Simulation summary

| formula | symmetry | case | functional | independent-particle refractive index with SOC in the long-wavelength limit | Δn(ω→0) (IPA+SOC) |
|---|---|---|---|---|---|
| NaAsTe2 | P21 | gap: HSE06, wavelength: 1550, thickness: 500 | r²SCAN with spin-orbit coupling, by independent particles and with the shift to HSE06's gap, at long wavelengths | 3.52 | 0.394 |
| empressite (AgTe) | - | gap: HSE06, wavelength: 589, thickness: 30 | r²SCAN with spin-orbit coupling, by independent particles and with the shift to HSE06's gap, at long wavelengths | 4.31 | 1.340 |